- NiSi [Pnma], free-standing 0.42 nm diameter [100] nanowire, 6 atoms per repeat, as Ni3Si3: RPBE on rescaled r2SCAN geometries (remark: not checked against measurements; partly reconstructed from the ideal cut) excess energy over the bulk crystal (0 K) 1.265 eV/atom, excess energy per nominal surface area (0 K) 1.74 J/m²
- Ag [Fm3̄m, cubic], self-supporting film (orientation (110), thickness 1.16 nm), 8 monolayers: PBEsol on rescaled r2SCAN geometries (remark: not checked against measurements) excess energy over the bulk crystal (0 K) 0.215 eV/atom, excess energy per nominal surface area (0 K) 1.19 J/m²
- TiN [Fm-3m], free-standing 1.8 nm thick (110) film, 12 atomic layers: PBEsol on rescaled r2SCAN geometries (remark: not checked against measurements) excess energy over the bulk crystal (0 K) 0.195 eV/atom, excess energy per nominal surface area (0 K) 3.00 J/m²
- WSi₂ (tungsten silicide) [I4/mmm, tetragonal], freestanding [100]-oriented nanowire, 0.8 nm in diameter,, 12-atom W₄Si₈ repeat unit: r2SCAN (remark: not checked against measurements) excess energy over the bulk crystal (0 K) 1.161 eV/atom, excess energy per nominal surface area (0 K) 2.77 J/m²
- Ta [Im3̄m, cubic], freestanding [100]-oriented nanowire, 1.32 nm in diameter,, 25 atoms per period: r2SCAN (remark: not checked against measurements; magnetic here, unlike the bulk, perhaps spuriously) excess energy over the bulk crystal (0 K) 0.928 eV/atom, excess energy per nominal surface area (0 K) 2.71 J/m²
- TiSi (titanium silicide) [Pnma, orthorhombic], self-supporting film (orientation (100), thickness 1.3 nm), 16-atomic-layer slab, Ti-terminated on both sides, unrelaxed spacing of 0.86 Å to the subsurface Si layer: RPBE on rescaled r2SCAN geometries (remark: not checked against measurements) excess energy over the bulk crystal (0 K) 0.308 eV/atom, excess energy per nominal surface area (0 K) 2.13 J/m²
- NiSi₂ (nickel silicide) [Fm3̄m, cubic], self-supporting film (orientation (110), thickness 1.71 nm), 9 monolayers: PBEsol on rescaled r2SCAN geometries (remark: not checked against measurements) excess energy over the bulk crystal (0 K) 0.128 eV/atom, excess energy per nominal surface area (0 K) 1.35 J/m²
- MoP (molybdenum phosphide) [P6̄m2, hexagonal], freestanding [21̄1̄0]-oriented nanowire, 0.48 nm in diameter,, 4-atom Mo₂P₂ repeat unit: r2SCAN (remark: not checked against measurements) excess energy over the bulk crystal (0 K) 1.713 eV/atom, excess energy per nominal surface area (0 K) 2.27 J/m²
- Os [P6₃/mmc, hexagonal], freestanding [0001]-oriented nanowire, 1 nm in diameter,, 24 atoms per period: PBEsol on rescaled r2SCAN geometries (remark: not checked against measurements) excess energy over the bulk crystal (0 K) 1.537 eV/atom, excess energy per nominal surface area (0 K) 4.40 J/m²
- Ir [Fm3̄m, cubic], freestanding [110]-oriented nanowire, 0.63 nm in diameter,, 6 atoms per period: PBEsol on rescaled r2SCAN geometries (remark: not checked against measurements; the relaxation wasn't fully converged) excess energy over the bulk crystal (0 K) 1.834 eV/atom, excess energy per nominal surface area (0 K) 3.29 J/m²
- intermetallic CoAl [Pm3̄m, cubic], self-supporting film (orientation (110), thickness 1.2 nm), 6 monolayers: PBEsol (remark: not checked against measurements) excess energy over the bulk crystal (0 K) 0.283 eV/atom, excess energy per nominal surface area (0 K) 2.41 J/m²
- Pt [Fm-3m], free-standing 0.44 nm diameter [100] nanowire, 4 atoms per repeat: r2SCAN on rescaled PBEsol geometries (remark: not checked against measurements) excess energy over the bulk crystal (0 K) 2.096 eV/atom, excess energy per nominal surface area (0 K) 2.44 J/m²
- Co [P6₃/mmc, hexagonal], freestanding [101̄0]-oriented nanowire, 0.86 nm in diameter,, 24 atoms per period: r2SCAN on rescaled PBEsol geometries (remark: not checked against measurements) excess energy over the bulk crystal (0 K) 0.828 eV/atom, excess energy per nominal surface area (0 K) 2.72 J/m²
- intermetallic PtAl [P2₁3, cubic], freestanding [100]-oriented nanowire, 0.55 nm in diameter,, 8-atom Al₄Pt₄ repeat unit: RPBE on rescaled r2SCAN geometries (remark: not checked against measurements; partly reconstructed from the ideal cut) excess energy over the bulk crystal (0 K) 0.902 eV/atom, excess energy per nominal surface area (0 K) 1.33 J/m²
- RuAl [Pm-3m], free-standing 0.84 nm thick (110) film, 4 atomic layers: RPBE on rescaled r2SCAN geometries (remark: not checked against measurements) excess energy over the bulk crystal (0 K) 0.412 eV/atom, excess energy per nominal surface area (0 K) 2.05 J/m²
- RuSi [Pm-3m], free-standing 0.55 nm diameter [110] nanowire, 8 atoms per repeat, as Ru4Si4: PBEsol on rescaled r2SCAN geometries (remark: not checked against measurements) excess energy over the bulk crystal (0 K) 1.643 eV/atom, excess energy per nominal surface area (0 K) 2.95 J/m²